First-principles data

With SOGGA, we obtain for Hf6TiMnPd4 in I4mm, No. 107 (remark: not the ground state) a magnetic moment of 0.22 μB per atom.
Calculations on MgCdSSe in Pm with GGA-PBEsol yield a calculated widest gap near the Fermi level of 1.473 eV and a calculated gap between filled and empty levels of 1.473 eV.
Calculations on neutral interstitial O in Ba2RuH6 in Fm-3m, No. 225 (36-atom cell) with BLYP yield a calculated widest gap near the Fermi level of 1.820 eV and a calculated gap between filled and empty levels of 1.820 eV.
Calculations on Al4InP2Sb3 in Imm2 with PET-OMat-S (machine-learned potential) yield a volume of 27.2 Å³ per atom.
Calculations on TiVO4 in I41md, No. 109 with HSE06 hybrid DFT (remark: doubtful) yield a calculated band gap of 1.76 eV.
With GGA-PBEsol, we obtain for S substituting for Se in kesterite-type CZTSe (1 in 20) a substitution energy of -0.23 eV.
Calculations on Pd substituting for Au (12-fold site) in CaAu6Ge2 in P4/mmm, No. 123 (1 in 24) with HSE06 hybrid DFT yield a density of states within about 0.4 eV of the Fermi level of 0.251 states/eV per atom.
Calculations on Co3Ge2 in R-3m, No. 166 with GGA-PBEsol yield a volume of 12.4 Å³ per atom.
With HSE06 hybrid DFT, we obtain for Y3Ir2Ga9 in C2/m, No. 12 a density of states within about 0.4 eV of the Fermi level of 0.197 states/eV per atom.
Calculations on a BaMnP2S8(10-10) slab in P-3, No. 147 (10.0 Å film) with GGA-PBEsol yield an ionization energy of 5.64 eV.
Calculations on Mg substituting for Ag in PtAgCu5Al in R3m (1 in 4) with r2SCAN meta-GGA yield a lattice constant a of 4.168 Å, a lattice constant c of 20.81 Å, a mean distance from the doped site to its 14 nearest neighbours of 2.775 Å and a change in volume per atom of 0.021 %.
Calculations on InGaAl3Sb5 in Cm with GGA-PBEsol yield a bulk modulus of 51 GPa.
Calculations on BaTl2Cr2O8 in R-3m, No. 166 with DD-r2SCANH yield a calculated widest gap near the Fermi level of 4.340 eV and a calculated gap between filled and empty levels of 4.340 eV.
With AM05, we obtain for the (001) surface of MgRuO4 in P2/c (5.0 Å film) a work function of 5.41 eV.
With GGA-PBEsol, we obtain for a neutral N vacancy in W2MoN3 in C2, No. 5 (36-atom cell) a density of states within about 0.4 eV of the Fermi level of 0.477 states/eV per atom.
Calculations on HfSnGe2O8 in Cmmm with GGA-PBEsol yield a hole mass (harmonic mean over directions) of 1.537 m_e, a shear modulus (Hill average) of 109.2 GPa, a Young's modulus (Hill average) of 280.8 GPa, a Poisson's ratio (Hill average) of 0.285 and a longitudinal speed of sound in a polycrystal of 7.082 km/s.